According to MACE-MPA-0 (machine-learned potential), GaInS2 (R-3m, rhombohedral) has a G_Hill of 17.90 GPa, a Hill Young's modulus E_H of 48.20 GPa, an elastic constant C11 of 92.28 GPa, an elastic constant C12 of 45.95 GPa, an elastic constant C13 of 29.98 GPa and an elastic constant C33 of 78.54 GPa. At the MACE-MPA-0 (machine-learned potential) level, Mg2Sn4Se5Te (P3m1) shows a G_Hill of 19.88 GPa, a Hill Young's modulus E_H of 52.09 GPa, an elastic constant C11 of 68.59 GPa, an elastic constant C12 of 30.67 GPa, an elastic constant C13 of 35.71 GPa and an elastic constant C33 of 70.80 GPa. At the SevenNet-l3i5 (machine-learned potential) level, MgPb4Se5 (C2/m, monoclinic) shows a G_Hill of 23.00 GPa, a Hill Young's modulus E_H of 59.38 GPa, a Poisson's ratio (Voigt–Reuss–Hill average) of 0.291, a polycrystalline longitudinal elastic wave velocity v_l of 3.256 km/s, a transverse sound velocity v_t of the polycrystalline aggregate of 1.769 km/s and a Debye temperature derived from elastic moduli of 193.1 K. According to PET-OMat-S (machine-learned potential), Ag2AlBS4 (I-4, tetragonal) has a G_Hill of 21.08 GPa, a Hill Young's modulus E_H of 57.86 GPa, an elastic constant C11 of 103.8 GPa, an elastic constant C12 of 63.34 GPa, an elastic constant C13 of 64.06 GPa and an elastic constant C33 of 90.19 GPa.